First-principles data

Formula	System	Functional	Remark	Harmonic wavenumber [cm-1]	Harmonic wavenumber with D in place of H [cm-1]
α-cristobalite SiO2(101) with 4.9 single silanols per nm²	band of the torsion of OH bonded to Hf (one mode per cell) at the reacting site after the step Hf-O-H* + SiH3(NiPr2) → Hf-O-SiH3* + HNiPr2 (earlier: HfCl4 binds at O-H and loses Cl as HCl, then H2O replaces the grafted group's Cl with OH, releasing HCl (three times)), 1.6 nm² cell	r2SCAN+rVV10	such values missed their lab check in r2SCAN+rVV10; the product may have lower forms; less sure, as it couples to atoms that were held	423	316
H/Si(100)-(2×1) at 1 ML coverage (one H on each dimerized Si)	band of the N-C stretch of CH2 bonded to C and N (mixed with the N-C stretch of CH3 bonded to N; skeletal bend at Si bonded to N and three Si; one mode per cell) at the reacting site after the step Si-H* + Hf(NEtMe)4 → Si-NEtMe* + HfH(NEtMe)3, cell covering 1.2 square nanometres	r2SCAN+rVV10	the product may have lower forms	1179	1173